Computed values

## Ti-V-Co-Sn compound TiVCo4Sn2 (P4/mmm, #123), (1+1) SL
LDA (VWN) results
magnetic moment per atom: 0.53 μB/atom

## PdAuBi8 (C222)
DFT-r2SCAN results
theoretical density: 11.21 g cm⁻³
mean NN distance: 2.928 Å
a: 6.668 Å
unit cell dimension b: 12.86 Å
c-axis lattice parameter: 6.824 Å
average distance between Bi and its 4 nearest neighbours: 3.136 Å

## GeSc2Se2Te2, sheet, two layers, parallel, Se over Ge
optB88-vdW results
theoretical electronic band gap: 0.00 eV

## WSeTe, sheet, two layers, turned 180°, Te over Se
DFT (LDA) results
remark: doubtful
electron affinity (EA): 4.75 eV

## wurtzite MgSe (P63mc)
DFT (LDA) results
formation enthalpy: -1.24 eV/atom
lab value: MgSe (NaCl type (B1), Fm-3m): formation enthalpy -272 kJ/mol (298 K)

## WS2 (tungsten disulfide), nanosheet, 2L, θ = 0°, S-over-hollow registry
DFT-HSE06 results
electron affinity (EA): 3.98 eV

## AlGa2BN2As2 (Pc, #7), (2+2) SL
SevenNet-l3i5 (machine-learned potential) results
formation enthalpy: -0.21 eV/atom

## VS2 (vanadium disulfide), nanosheet, 180°-twisted bilayer, S-on-V stacking
PBE+D3(BJ) results
work function Φ: 5.96 eV

## Ti4Al2BiSb (titanium aluminum bismuth antimonide) (Pmmm, #47), (1+1) SL
PET-OMat-S (machine-learned potential) results
volume: 18.5 Å3/atom

## TiGaAl2As4 (titanium gallium aluminum arsenide) (P-4m2, #115)
DFT-PBE results
magnetic moment per atom: 0.12 μB/atom

## ZnCdHg2S4 (zinc cadmium mercury sulfide) (Pm, #6), (3+3) SL
PW91 results
formation enthalpy: -0.54 eV/atom

## Al2Ga2PAs2Sb (Cm), 2 + 2 superlattice
DFT-PBE results
average distance between Ga and its 4 nearest neighbours: 2.519 Å
average distance between Al and its 4 nearest neighbours: 2.513 Å

## InGaSe2, sheet, two layers, turned 180°, Se over Se
PBE+D3(BJ) results
a: 3.888 Å
mean NN distance: 2.572 Å
out-of-plane distance between the outermost atoms: 13.99 Å
centre-to-centre interlayer spacing: 8.857 Å

## SbAsSSeI2 (P21, #4), (2+2) SL
PBE+D3(BJ) results
theoretical electronic band gap: 1.30 eV

## TiWO4 (titanium tungsten oxide) (Cmmm, #65), (1+1) SL
DFT-HSE06 results
theoretical electronic band gap: 0.00 eV

## TiCl4 (titanium tetrachloride) (P2/c, #13)
vdW-DF-cx results
remark: doubtful
direction-averaged hole mass m_h (harmonic mean): 1.252 m0

## NbTaCN (P3m1, #156), (2+2) SL
DFT-r2SCAN results
remark: doubtful: it includes the strain energy of another functional's geometry
formation enthalpy: -0.96 eV/atom

## BiSbSeTe2, nanosheet, bilayer, parallel stacking, Te over Te
DFT (LDA) results
electron affinity (EA): 4.67 eV

## WSTe, nanosheet, 180°-twisted bilayer, S-on-W stacking
PBE+D3(BJ) results
remark: doubtful
electron affinity (EA): 3.01 eV

## InGaNAs (P3m1, #156)
DFT-PBEsol results
electronic density of states near the Fermi level (within about 0.4 eV): 0.324 states/eV per atom

## C (carbon), nanosheet, bilayer, parallel stacking, C over C
DFT (LDA) results
remark: doubtful
work function Φ: 4.50 eV

## SnCaF2I2 (P4mm, #99)
SCAN results
remark: doubtful: it includes the strain energy of another functional's geometry
formation enthalpy: -2.28 eV/atom

## BaSrO4 (barium strontium oxide) (Pmmn, #59), (2+2) SL
PBE+D3 results
formation enthalpy: -2.06 eV/atom

## TaWSe2S2 (P3m1), 4 + 4 superlattice
rev-vdW-DF2 results
theoretical density: 8.145 g cm⁻³
mean NN distance: 2.511 Å
a: 3.307 Å
c-axis lattice parameter: 25.27 Å
average distance between S and its 3 nearest neighbours: 2.460 Å
average distance between Se and its 3 nearest neighbours: 2.562 Å